DFT results

Formula & Space group & Case & Method & Remark & Result & experiment \\
\hline
ScYIr$_{4}$ & F$\bar{4}$3m, no. 216 & - & rVV10 & - & DOS within ~0.2 eV of E$_{F}$ 0.752 states/eV per atom & - \\
rhombohedral LaLiSe₂ & R-3m, rhombohedral & - & HSE06 & - & theoretical density 4.886 g/cm³; mean nearest-neighbor separation 2.942 Å; lattice constant a 4.286 Å; cell parameter along the c axis 19.47 Å; average nearest-neighbor distance at the 6-coordinate Se site 2.960 Å & - \\
ilmenite-type ZnTiO$_{3}$ & - & - & GAM & - & calculated band gap E$_{g}$ 3.16 eV & band gap = 3.1 eV \\
Rb$_{4}$AlGa$_{3}$Si$_{2}$Ge$_{2}$ & Imm2, no. 44 & uniaxial strain ∥ [001]: +2.4% & r2SCAN50 & doubtful: the k-mesh, or the interpolation on it, may be too coarse & calculated direct band gap 2.349 eV & - \\
Zr$_{2}$TaC$_{2}$ & C2/c, no. 15 & at the lattice parameters of Ti$_{2}$TaC$_{2}$ & PBEsol & - & dimensionless electron–phonon coupling λ$_{el}$-ph 0.375; electron mean free path (EMFP) at 300 K 7.192 nm & - \\
CoNiCuAl$_{3}$ & P3m1, no. 156 & (11$\bar{2}$0) in-plane biaxial strain of +0.8% & r2SCAN & - & dimensionless electron–phonon coupling λ$_{el}$-ph 0.199; electron mean free path (EMFP) at 300 K 19.66 nm & - \\
Sc$_{2}$SiGeO$_{7}$ & Cm, no. 8 & - & rigid-ion Morse (force field) & - & mean atomic volume 12.1 Å^3/atom & - \\
InAl3Sb2As2 & Cm & +0.8% biaxial strain in the (010) plane & r2SCANh & - & calculated direct band gap 0.704 eV & - \\
ZrAuInSn & Pmmm, no. 47 & - & r2SCAN & - & dimensionless electron–phonon coupling λ$_{el}$-ph 0.558; electron mean free path (EMFP) at 300 K 6.577 nm & - \\
Sn$_{3}$Pt$_{2}$S$_{8}$Se$_{2}$ & P3m1, no. 156 & - & HSE06+D3(BJ) & - & stiffness matrix element C13 24.16 GPa; stiffness matrix element C33 38.18 GPa; stiffness matrix element C44 18.20 GPa; Poisson's ratio (Hill) 0.238 & - \\
BaAl$_{2}$Se$_{2}$Te$_{2}$ & Cccm, no. 66 & - & rev-vdW-DF2 & doubtful: it includes the strain energy of another functional's geometry & formation energy -1.10 eV atom⁻¹ & - \\
GaAl$_{3}$N$_{4}$ & C2/m, no. 12 & (001) in-plane biaxial strain of -3% & HSE06+BSE & - & n(589 nm) with excitonic effects 2.387 & - \\
HfCo$_{2}$Cu & P4/mmm, no. 123 & - & HSE06 & - & calculated band gap E$_{g}$ 0.00 eV & - \\
ZnTeO$_{4}$ & P2/c, no. 13 & - & r2SCAN & - & mean atomic volume 11.2 Å^3/atom & - \\
NaBiSe$_{2}$ & R$\bar{3}$m, no. 166 & - & HSE06 & - & mean atomic volume 26.9 Å^3/atom & - \\
Ni$_{2}$PtAg$_{3}$Bi$_{6}$ & R$\bar{3}$, no. 148 & (0001) in-plane biaxial strain of +1% & HSE06 & - & DOS within ~0.4 eV of E$_{F}$ 0.314 states/eV per atom; total energy per atom referenced to zero strain 1.730 meV atom⁻¹; average in-plane normal stress (+ tensile, − compressive) 1.111 GPa & - \\
Cd2SSe & I41/amd & +1.5% biaxial strain in the (001) plane, other dimensions held & HSE06 & - & calculated direct band gap 1.372 eV; total energy per atom referenced to zero strain 4.880 meV atom⁻¹; average in-plane normal stress (+ tensile, − compressive) 2.308 GPa & - \\
Hf$_{2}$IrPd & I4/mmm, no. 139 & - & r2SCAN & - & min. optical phonon freq. at Γ (imag. as negative) 60.79 1/cm & - \\
La$_{2}$S$_{2}$Se & Immm, no. 71 & - & r2SCAN & - & highest Γ-point phonon frequency of the simulation cell 288.3 1/cm & - \\
CdMg$_{4}$O$_{5}$ & I$\bar{4}$m2, no. 119 & +4.5% shear deformation between [001] and [100] & HSE06 & - & calculated direct band gap 3.332 eV & - \\
YLu$_{3}$S$_{8}$ & P1, no. 1 & at the lattice parameters of YSc$_{3}$S$_{8}$ & PBEsol & - & low-frequency dielectric constant 11.8 & - \\
HfPdCoSi$_{2}$ & I$\bar{4}$m2, no. 119 & - & r2SCAN-L & - & DOS within ~0.2 eV of E$_{F}$ 0.611 states/eV per atom & - \\
fluorite-type CoSi$_{2}$ & Fm$\bar{3}$m, no. 225 & +6.75% shear deformation between [110] and [001] & HSE06 & - & min. optical phonon freq. at Γ (imag. as negative) 319.1 1/cm & - \\
FePt2Ni & P4/mmm & - & LDA & - & DOS within ~0.2 eV of E$_{F}$ 1.075 states/eV per atom; avg. Fermi velocity v$_{F}$ 2.756 10⁵ m/s; spin polarisation of the electronic states near the Fermi level -56.49 %; largest single-site spin moment (m$_{max}$) 2.901 μB & - \\
CaLaCoCu & Amm2, no. 38 & - & AM05 & - & DOS within ~0.2 eV of E$_{F}$ 0.759 states/eV per atom & - \\
SeO$_{2}$ & Pmc2$_{1}$, no. 26 & uniaxial strain ∥ [010]: +1% & HSE06+D3 & without LO-TO splitting & highest phonon wavenumber at q = 0 (without LO–TO splitting) 960 1/cm & - \\
Mg$_{2}$HgN$_{2}$ & C2/m, no. 12 & - & r2SCAN & without LO-TO splitting & highest phonon wavenumber at q = 0 (without LO–TO splitting) 680 1/cm & - \\
Nb$_{2}$N & P6$_{3}$/mmc, no. 194 & - & r2SCAN & - & DOS within ~0.2 eV of E$_{F}$ 0.520 states/eV per atom; intraband plasma frequency ω$_{p}$ (isotropic average) 4.450 eV; in-plane Drude plasma frequency 5.036 eV; Drude plasma energy ħω_p along the c axis 2.945 eV; directionally averaged resistivity–mean free path product 11.31 10⁻¹⁶ Ω m²; basal-plane ρλ 8.863 10⁻¹⁶ Ω m² & - \\
BaAg$_{2}$SnS$_{3}$Se & P1, no. 1 & - & evGW@r2SCAN & - & calculated band gap E$_{g}$ 1.72 eV & - \\
L12 Fe$_{3}$Ge & - & +1.6% biaxial strain parallel to (001), zero out-of-plane strain & PBEsol & - & min. optical phonon freq. at Γ (imag. as negative) 161.8 1/cm & - \\
LuO$_{2}$ & C2/m, no. 12 & - & PBEsol & - & min. optical phonon freq. at Γ (imag. as negative) 101.9 1/cm; average lattice thermal conductivity at 300 K 19.38 W/mK; orientation-averaged phonon thermal conductivity at 300 K for isotopically pure material 19.39 W/mK & - \\
ScZr$_{2}$AgCu$_{2}$Al$_{3}$ & Amm2, no. 38 & - & HSEsol & - & mean atomic volume 17.0 Å^3/atom & - \\